DFT results

## As_Si at the coincidence-site interface between C54 TiSi₂(001) and TiN(111) terminated by N, substituting on the most open Si site, one solute atom per 1.38 nm², matched at 7:19 surface cells, rotated by 4.2°, TiN strained by -3.1% and -3.6%, with a the shortest axis and c the longest
r2SCAN results
remark: not checked against measurements; an idealized interface, with no sites tried inside the TiN
impurity segregation energy with respect to a substitutional lattice site in bulk TiSi₂ (negative if bound): 0.23 eV

## Cl_Si at the coincidence-site interface between C54 TiSi₂(001) and wz-AlN(000-1) terminated by N, one solute atom per 0.79 nm², matched at 4:9 surface cells, rotated by 0.1°, AlN strained by 2.5% and 1.9%, with a the shortest axis and c the longest
r2SCAN results
remark: not checked against measurements; an idealized interface, with no sites tried inside the AlN
segregation energy at the most stable site, relative to a substitutional site in bulk TiSi₂ (negative = favorable segregation): -1.59 eV

## substitutional P_Si at the coincidence-site interface of C54-structure TiSi₂(001) with a graphene bilayer, one solute atom per 0.59 nm², matched at 1:4 surface cells, rotated by 0.1°, graphene strained by -2.8% and -3.4%, with a the shortest axis and c the longest
r2SCAN+rVV10 results
remark: not checked against measurements; an idealized interface, with no sites tried inside the graphene
segregation energy at the most stable site, relative to a substitutional site in bulk TiSi₂ (negative = favorable segregation): -0.68 eV